(111) face of silicon whose topmost atoms each carry a single fluorine atom, reacted AlMe2Cl (turned into C2H6AlClF (with F from the slab, on Si)), coverage 0.87 per nm² by r²SCAN on r²SCAN+rVV10 geometries (remark: an idealized termination; other products may be lower) => shift of the vacuum level by the adsorbate (relative to the adsorbate-free surface) -0.49 eV
HCHO* → HCO* + H* on acac-precovered Ir(111) (3.1 acac/nm²), 1.61 nm² cell, acac: acetylacetonate by rev-vdW-DF2 (remark: this method missed its lab check on clean surfaces' barriers; the layer has a lower arrangement that the search missed; the layer rearranges into a higher form than its reference, and a lower one may exist; the search may have missed a lower arrangement of the layer; any barrier to entering the layer is left out; the saddle is mainly another motion than the bond's breaking) => energy of the transition state relative to the gas-phase reactant -0.70 eV
thermal atomic layer deposition of Mo on Mo(321) using bis(ethylbenzene)molybdenum(0), then O₂, then H₂, doses: 10 Pa for 2 s then 100 Pa for 10 s then 100 Pa for 10 s, with 5 s purges, PhEt: ethylbenzene by a mean-field microkinetic model on RPBE//rev-vdW-DF2 (worse than guessing on published processes) (remark: this model missed its lab check; every site acts as a step edge in the model; the precursor already loosens a ligand as it lands; the model has no sink for the precursor's carbon, so any that stays limits growth; saturation is unsure, as dense layers rebuild the surface; unlimited, CVD-like growth from an endless supply of gas, with solid Mo2C favoured; the precursor alone deposits more if its residues can form a compound) => net Mo growth per cycle (400 °C) 110000 atoms/nm²
SiC (P63mc), interstitial He at the Si core of the Frank partial of vacancy type, 4H polytype, Burgers vector 1/4[0001], line along ⟨11-20⟩, fault plane (0001), lowest core structure found, one defect per 12.3 Å of line by HSE06 on r²SCAN geometries (remark: the same calculation in r2SCAN missed its lab check in Si; the clean core has a lower form, which was corrected for) => binding energy to the dislocation (positive if they attract, charge 0) 1.38 eV
As on Ga's site near the interface of Al2O3 on cation-terminated In0.5Ga0.5As(001), 3.1 Å into the In0.5Ga0.5As from interface 1, the upper cation-terminated (001) face of In0.5Ga0.5As against Al2O3, at a site bonded to 4 As by HSE (remark: one site in one model; shallow levels aren't counted; the defect moves or rebonds away from this site) => stable charge with the Fermi level at the VBM of In0.5Ga0.5As 2 e, stable charge with the Fermi level at the CBM of In0.5Ga0.5As 0.00 e
monoclinic ZrO2 (P21/c), Nb on Zr's site, charge 0, spin 1/2, about C1 symmetry, nucleus: O with 3 Zr at 2.16 to 2.28 Å and 1 Nb at 2.17 Å, 2.17 Å from the atom with the most spin by r²SCAN on HSE06 geometries (remark: in a test radical the isotropic part was over 25% off the all-electron value) => isotropic ¹⁷O hyperfine coupling a -1.58 MHz, axial ¹⁷O hyperfine coupling b (A∥ = a + 2b) -3.67 MHz
hexagonal lanthana, oxygen–zirconium complex (Oᵢ–Zr_La), charge +2, spin 1/2, about C1 symmetry, nucleus: Zr with 6 O at 2.05 to 2.33 Å, part of the defect, 2.33 Å from the atom with the most spin by HSE (remark: the isotropic part is numerically unsure by about 3 MHz; the isotropic part lacks core polarization) => principal ⁹¹Zr hyperfine value (smallest in size) 8.38 MHz, principal ⁹¹Zr hyperfine value (middle in size) 8.75 MHz, principal ⁹¹Zr hyperfine value (largest in size) 9.27 MHz
lone O adatom on W-terminated WC(0001) with nothing else adsorbed by r²SCAN+rVV10 => distance to the nearest W atom (at the easiest hop's saddle) 2.00 Å, height above the clean surface's outermost atom (at the easiest hop's saddle) 1.29 Å, Bader charge (at the easiest hop's saddle) -1.18 e, magnitude of its Hirshfeld spin moment (at the easiest hop's saddle) 0.00 μB
amorphous In-Ga-Zn-O (In:Ga:Zn = 2:3:1), O atom (bonded to 2 In and 2 Ga; to 1 In and 2 Ga without the defect; 3.42 Å from the defect) at an O vacancy (charge +2; the missing O was bonded to 1 In and 2 Ga; nearest metals Ga at 2.0 Å, In at 2.0 Å, Ga at 3.0 Å, Ga at 3.1 Å and Ga at 3.5 Å) by r²SCAN (remark: not checked against measurements; a learned potential made the glass; without the cell's charged background, about 0.2 eV higher per unit of positive charge; with the core hole its sign may differ) => initial-state O 1s binding-energy shift (relative to its element's mean in the defect-free film) 0.37 eV, initial-state O 1s binding-energy shift (relative to the same atom without the defect) 0.04 eV
hafnium carbide (HfC) (Fm-3m), Ga in solid solution, rich limits set by the pure elements or spontaneous vacancies, ignoring other compounds by PBEsol on r²SCAN geometries (remark: not checked against measurements) => equilibrium activation energy of diffusion as an interstitial, from its most stable site (Hf-rich) 6.43 eV, equilibrium activation energy of diffusion as an interstitial, from its most stable site (C-rich) 5.22 eV
zircon-type hafnium silicate, copper substitutional on hafnium, net spin 3 μB at charge 0 and 2 μB at charge -1 by HISS + one-dimensional multiphonon theory with HSE06 coupling (remark: the same atoms are lower as another defect; the spin is unsure; a lower electronic state was found; the carrier moves to other atoms on the way, and a lower barrier may exist; near or past the s-wave limit, so it only shows fast capture; such values missed their lab check badly, and real capture can be far faster) => direct multiphonon capture cross-section at 300 K (hole capture at charge -1) 6.2e-14 cm²
gaseous MgCp(tBu), name: (tert-butyl)(cyclopentadienyl)magnesium by ωB97X-D3(BJ) => zero-point energy 5.575 eV
SiO2 on Si0.5Ge0.5(001) strained to Si, Si dangling bond (backed by two Si and one Ge, a centre of the Pb family) near the interface, 0.9 Å into the Si0.5Ge0.5 from interface 1, total charge 0, reaction: Si-H + HF → Si-F + H2 by HSE06 + transition-state theory with a kT/h prefactor (remark: one path at one site in one model; the products have a lower arrangement; not checked against measurements) => log10 of the zero-point-corrected reverse rate per second (at 125 °C) -11.7, log10 of the zero-point-corrected reverse rate per second (at 400 °C) -1.4
InGaZnO₄ in the R3m structure with 11.1% Ce occupancy of the In positions (dopant density 1.4×10²¹ cm⁻³), crystal with Ga and Zn in separate layers, periodic array of neutral dopants, at the undoped r2SCAN lattice, no spin-orbit coupling by r²SCAN (remark: the same calculation in HSE06 missed its lab check; dopant states pin the Fermi level, so the carrier count is an estimate) => optical effective mass along c (undoped host with as many electrons in rigid bands) 0.350 m_e, optical effective mass perpendicular to c (undoped host with as many electrons in rigid bands) 0.350 m_e
initially bare α-Al2O3(1-102), after replacing 1.6 O per nm² by S, 1.22 nm² cell by r²SCAN+rVV10 => number of broken back bonds in the cell 0
bare Co(0001), surface Co atom (bonded to H and 9 Co; level with the adsorbate-free surface's top heavy atom; one of 2 alike) beside the adsorbed product of the step NMe2* → MeN=CH2* + H* (earlier: NMe2 is adsorbed alone), coverage 1.19 per nm² by r²SCAN on r²SCAN+rVV10 geometries (remark: the product may have lower forms) => Bader charge of Co (ground state) 0.06 e, Bader charge of Co (with the core hole, counting its charge) -0.06 e, local spin moment of Co (ground state) 1.81 μB, local spin moment of Co (with the core hole) 0.46 μB
MoSi2, step along [1-10] on the (110) surface, C11b structure, unreconstructed, one layer high, from the vicinal (3 3 -2) surface with terraces 11.7 Å wide, third lowest-energy edge termination in PBEsol at midway chemical potentials, whose least coordinated atom is Mo with 5 neighbours, with 1 fewer Si atom per period than the crystal and its terraces would have by GGA-PBEsol (remark: the same calculation in r2SCAN+rVV10 missed its lab check) => step formation energy per period (chemical potentials midway between the pure elements' limits) 1531 meV, step formation energy per length (chemical potentials midway between the pure elements' limits) 339.3 meV/Å, step formation energy per period (Mo-rich, at pure Mo's chemical potential) 1079 meV, step formation energy per period (Si-rich, at pure Si's chemical potential) 1984 meV
amorphous In-Ga-Zn-O (In:Ga:Zn = 10:1:1), Zn atom (bonded to 4 O; 2.15 Å from the defect) at an O vacancy holding two H (charge 0; as two H on metals; the missing O was bonded to 2 Ga and 1 Zn; nearest metals Ga at 1.6 Å, Ga at 2.1 Å, Zn at 2.1 Å, Ga at 3.2 Å and In at 3.5 Å) by LAK on r²SCAN geometries (remark: such values missed their lab check; a learned potential made the glass; includes a lasting rearrangement of the glass) => quadrupole coupling C_Q of ⁶⁷Zn 23.7 MHz
amorphous In-Ga-Zn-O (In:Ga:Zn = 3:1:1), In atom (bonded to 6 O; 3.47 Å from the defect) at an O vacancy (charge 0; the missing O was bonded to 1 In and 2 Ga; nearest metals In at 1.4 Å, Ga at 1.8 Å, Ga at 2.3 Å, In at 3.5 Å and In at 3.5 Å) by LAK on r²SCAN geometries (remark: such values missed their lab check, which had only other elements; a learned potential made the glass; it may ionize in a larger cell) => quadrupole coupling C_Q of ¹¹⁵In 121 MHz
C2H5SH adsorbed on bare Re(0001), coverage 0.95 per nm², reacted: split into C2H5S (on Re) and H (on Re), 1 S-H bond opened by vdW-DF2 (remark: the same calculation in r2SCAN+rVV10 missed its lab check; other products may be lower) => reactive adsorption energy from the gas (negative if exothermic) -1.86 eV
the gas-phase oxidative addition RuCl2(CO)2 + H2O → RuH(OH)Cl2(CO)2 by transition-state theory with Eckart tunneling on r²SCAN-D4//ωB97X-D3(BJ) (remark: the same calculation in ωB97M-V missed its lab check on rates; may be far slower at low pressure; the pair may be trapped as a complex) => log10 of the rate constant in cm³ molecule⁻¹ s⁻¹ (100 °C, high-pressure limit) -29.0, log10 of the rate constant in cm³ molecule⁻¹ s⁻¹ (200 °C, high-pressure limit) -25.7, log10 of the rate constant in cm³ molecule⁻¹ s⁻¹ (300 °C, high-pressure limit) -23.5, log10 of the rate constant in cm³ molecule⁻¹ s⁻¹ (400 °C, high-pressure limit) -21.9
(101) face of alpha-cristobalite SiO₂ with 2.4 O-bound trimethylsilyl groups and 2.4 OH groups per square nanometre, C atom (in a molecule with no bond to the surface; bonded to 3 H and C; one of 4 alike) of intact adsorbed Si(OEt)4, coverage 0.61 per nm² by r²SCAN on r²SCAN+rVV10 geometries (remark: one of several forms of this termination) => Bader charge of C (ground state) 0.00 e, Bader charge of C (with the core hole, counting its charge) -1.13 e, adsorbate's gain of Bader electrons with the core hole (which overstates the charge transfer) 0.06, range of the initial-state C 1s shifts over the like atoms (highest less lowest) 0.39 eV
transition state for Cl penetration into the Si-terminated NbSi₂(10-12) surface, 1.0 Cl atoms/nm², between its most stable site up to 2.15 Å deep and that 2.15 to 4.3 Å deep by rev-vdW-DF2 (remark: the saddle leads to a state with a displaced host atom) => largest displacement of a host atom 2.91 Å, strain energy of the host lattice 6.14 eV
reaction Si2H6* + Cl* → SiH3SiH2* + HCl* on Ru/Si-terminated CsCl-type RuSi(110) precovered with 7.2 Cl per nm², 0.97 nm² cell by harmonic transition-state theory on optB88-vdW//rev-vdW-DF2 (remark: the same calculation in rev-vdW-DF2 missed its lab check on clean surfaces' barriers; an adsorbed state may be short-lived; the surface itself rearranges; an adsorbate has partly split; the barrier may be far too high, as the path may not begin at the reactant's lowest pose; the layer rearranges into a higher form than its reference, and a lower one may exist) => log10 of the backward rate constant in s⁻¹ (300 °C, per site at unit coverages) 6.1
the reaction Ti(CH3)2Cp2* → Ti(CH2)(CH3)Cp2* + H* on Si-terminated C54-TiSi2(111) precovered with 2.8 (Cp) per nm², 1.82 nm² cell by rev-vdW-DF2 (remark: this method missed its lab check on clean surfaces' barriers; the layer rearranges into a higher form than its reference, and a lower one may exist) => activation barrier from the adsorbed reactant 1.04 eV, energy of the transition state less that on the clean surface, both relative to the gas 0.49 eV
monoclinic hafnia, titanium–carbon complex (Ti_Hf–C_O), charge +1, spin 1/2, on the O site with 3 Hf at a mean 2.08 Å, about C1 symmetry, nucleus: O with 3 Hf at 2.03 to 2.13 Å, 2.82 Å from the atom with the most spin by HSE (remark: this charge is never the stable one) => isotropic ¹⁷O hyperfine coupling a -17.4 MHz, axial ¹⁷O hyperfine coupling b (A∥ = a + 2b) -4.69 MHz, quadrupole coupling eQVzz/h of ¹⁷O 0.89 MHz, field-gradient asymmetry η 0.67, net spin on the atom (in its Voronoi cell) 0.034 electrons, net s spin on the atom (in its PAW sphere) 0.002 electrons
sulfur at a Σ = 17 (410)[001] symmetrical tilt boundary in an fcc copper bicrystal, most stable interstitial site that displaces no host atom, one solute atom per 0.79 nm² by r²SCAN (remark: this method missed its lab check) => segregation energy from a substitutional site in bulk Cu (negative if bound) -0.63 eV
RhF₆* → RhF₅* + F* on Si-terminated RhSi(011) (MnP type, b < a < c) with 12.6 H nm⁻² preadsorbed, 1.58 nm² cell by r²SCAN+rVV10//rev-vdW-DF2 (remark: the same calculation in rev-vdW-DF2 missed its lab check on clean surfaces' barriers) => energy of the transition state less that on the clean surface, both relative to the gas 1.07 eV
diffusion of subsurface O toward the Si/Ti-terminated TiSi(210) surface, axes b < c < a, the most weakly bound atom of an adsorbed layer of 5.1 O atoms/nm² (5 per cell), with the others left on the surface, from its most stable site up to 2.15 Å deep to that on the surface by r²SCAN+rVV10 + harmonic transition-state theory on rescaled rev-vdW-DF2 geometries and vibrations (remark: not checked against measurements; the saddle leads to a state with a displaced host atom) => log10 of the rate constant in s⁻¹ (200 °C) 7.3, log10 of the rate constant in s⁻¹ (300 °C) 8.3, log10 of the rate constant in s⁻¹ (400 °C) 9.0
initially bare ZrN(100), after adsorbing 1.2 S per nm², reaction 1/2 S2(g) → S(surface), 0.84 nm² cell by rev-vdW-DF2//r²SCAN+rVV10 (remark: not checked against measurements) => mean reaction energy (from zero up to this coverage) -2.29 eV
SiO2 on 4H-SiC(11-20), C atom (bonded to 1 O at 1.46 Å and 3 Si at 1.82 to 1.93 Å; 2.6 Å from the defect's centre; 0.8 Å into the 4H-SiC from the interface) at N on C's site with added H (charge +2; 0.5 Å into the 4H-SiC from the interface) in a stack by HSE (remark: one small model of the interface) => intrinsic-atomic-orbital (IAO) charge of C (ground state) -0.62 e
amorphous In-Zn oxide (In:Zn = 1:5), O atom (bonded to 3 In and 1 Zn at 2.06 to 2.22 Å), defect-free, quenched sample 4 by HSE06 on r²SCAN geometries (remark: such values missed their lab check; a learned potential made the glass; the sign means little, as η is near 1) => quadrupole coupling C_Q of ¹⁷O 2.82 MHz